{"compound": "gaseous SnMe(NH2)", "system": "name: amido(methyl)tin", "method": "ωB97M-V without VV10//ωB97X-D3(BJ)", "permanent electric dipole moment [D]": 0.46}
{"compound": "gaseous InMe3(NMe3)", "method": "PBE0-D3(BJ)", "total dipole moment [D]": 3.73, "E(HOMO) [eV]": -6.47, "computed HOMO–LUMO gap [eV]": 6.06, "ZPE correction to the electronic energy [kJ/mol]": 600.1, "standard molar entropy at 298 K [J/(mol K)]": 500, "harmonic vibrational frequency of the most intense IR band [cm-1]": 3005}